Calculated properties

| formula | space group | theory | result |
|---|---|---|---|
| CaAlON | P3m1 | DFT (r2SCAN) | electronic contribution to the dielectric constant from r2SCAN 4.06 |
| Hf4Al4C7 | P-3m1 | DFT (r2SCAN) | theoretical bandgap 0.00 eV |
| ZnSc8Hf6N15 | R3m | r2SCAN, from the optical spectrum | ħω_p (Drude) 4.39 eV |
| BeSiO3 | Aem2 | HSEsol | theoretical minimum direct band gap 7.71 eV; calculated density 2.72 g/cm^3; energy relative to competing phases 29 meV atom⁻¹ |
| Ba2MnTiO6 | Fm-3m | r2SCAN+U | frequency of the lowest-lying optic mode at the zone centre -73 cm⁻¹ |
| PbThTeO6 | P212121 | DFT (r2SCAN) | cell volume per atom 15.0 A^3/atom |
| Li2CuBi | F-43m | DFT (r2SCAN) | shear modulus μ 29 GPa; modulus of elasticity 73 GPa |
| CdI2-type IrTe2 | - | DFT (r2SCAN) | rms Fermi velocity 6.42 10⁵ m/s; a-axis plasma energy ħω_p 5.46 eV; ħω_p,b 5.46 eV; ωp,c 4.00 eV |